With DFT (PBEsol), we obtain for Cd₄MgO₅ (space group I4/m) (+1% (100) biaxial strain) a volume of 12.4 Å^3/atom.
Calculations on AlGa₂PAs₂ (space group P3m1) (pressure: 4 GPa) with hybrid DFT (HSE06) yield a volume of 21.0 Å^3/atom.